BN (F-43m), Be on B's site next to a vacancy of N, charge +1, spin 1/2, about C3v symmetry, nucleus: B with 4 N at 1.55 to 1.57 Å, 2.57 Å from the atom with the most spin, mean of 3 alike, the lower in isotropic coupling's size of 2 such
functional: r2SCAN on HSE06 geometries
remark: the sign means little, as η is near 1
quadrupole coupling eQVzz/h of ¹¹B: 0.33 MHz